formula & symmetry & system & theory & remark & result \\
\hline
cubic Y2O3 & Ia-3 & F on O's site next to Zr on Y's site, charge -1, spin 1/2, on the Y site with 6 O at a mean 2.28 Å, about C1 symmetry, nucleus: Y with 5 O at 2.22 to 2.35 Å and 1 F at 2.31 Å, with the most spin & DD-PBE0 on HSE06 geometries & - & net spin on the atom (in its Voronoi cell) 0.202 electrons \\
SiH$_2$N(CH$_3$)$_2$–H bond-breaking step SiH$_3$N(CH$_3$)$_2$* → SiH$_2$N(CH$_3$)$_2$* + H* on Si-terminated t-MoSi$_2$(112) with 4.0 N(CH$_3$)$_2$ nm⁻² preadsorbed & - & 1.24 nm² of surface per periodic cell & harmonic transition-state theory on RPBE//rev-vdW-DF2 & the surface itself rearranges; may be too fast, as any rise to the separated fragments isn't counted; the reactant is unbound in this method, so this means little & log10 of the forward rate constant in s⁻¹ (200 °C) -12.6; log10 of the forward rate constant in s⁻¹ (300 °C) -8.5; log10 of the forward rate constant in s⁻¹ (400 °C) -5.6 \\
In_3/ML-MoTe$_2$ (ML = monolayer) & - & most stable structure located, not reacted with the substrate & rev-vdW-DF2 & the same calculation in r2SCAN+rVV10 missed its lab check; a cluster changed between flat and heaped in this method & binding energy per atom against isolated adatoms (positive if bound) 0.31 eV; energy to detach one atom as an isolated adatom 0.60 eV; binding energy per atom against free atoms (positive if bound) 1.50 eV \\
migration of the complex of substitutional Ag and a vacancy on Ru sites along the Σ3 (112) symmetric tilt grain boundary about [1-10] in CsCl-structured RuAl & - & - & DFT-r2SCAN & not checked against measurements; a path might leave an antisite behind & migration barrier (along [11-1]) 3.21 eV; migration barrier in the easiest direction minus the bulk's 0.27 eV; migration barrier in the easiest direction minus the bulk's, plus the segregation energy -0.39 eV \\
reaction Al(CH3CH(CH2)CH3)2(Me-amd)* → Al(CH3CH(CH2)CH3)(Me-amd)* + CH3CH(CH2)CH3* on Al/Cu-terminated η2-CuAl(001) (axes b < c < a) & - & Me-amd: N,N'-dimethylacetamidinate & r2SCAN+rVV10//rev-vdW-DF2 & this method puts whole depositions too far uphill & reaction energy (each species adsorbed separately) -1.02 eV \\
α-cristobalite SiO$_2$(101) slab bearing 4.9 single silanols (≡Si-OH) per square nanometer of surface & - & loss peak (mostly the O-H stretch of weakly hydrogen-bonded OH bonded to Si) in the infrared difference spectrum (after less before, reacting groups only, field normal to the surface, 20 cm-1 line width) of the step O-H* + SiH2I2 → O-SiH2I* + HI, cell covering 1.6 square nanometres & r2SCAN+rVV10 & such values missed their lab check in r2SCAN+rVV10; the product may have lower forms & harmonic wavenumber 3773 cm-1 \\
reaction Ti(CH3)2Cp2(g) + 3/4 N2H4(g) → TiN(s) + 2 CpH(g) + 1/12 N2(g) + 2 CH3(g) + 1/3 NH3(g) & - & - & RPBE//rev-vdW-DF2 & this method missed its lab check, putting depositions too far uphill & electronic reaction energy 0.81 eV; reaction free energy with each gas at 1 bar (200 °C) -1.55 eV; reaction free energy with each gas at 1 bar (300 °C) -1.97 eV; reaction free energy with each gas at 1 bar (400 °C) -2.38 eV \\
an As vacancy near the interface of pseudomorphic In0.5Al0.5As on In0.5Ga0.5As(001) & - & 0.7 Å into the In0.5Ga0.5As from interface 1, at a site bonded to 1 Al + 1 Ga + 2 In & DFT-HSE06 & one site in one model; one charge is only metastable; this method missed its lab check & vertical level above valence band of In0.5Ga0.5As (charge +3 to +2) 0.51 eV; relaxation energy after the vertical transition (charge +3 to +2) 0.52 eV; mass-weighted displacement ΔQ between the charge states (+3/+2) 9.8 amu^½ Å \\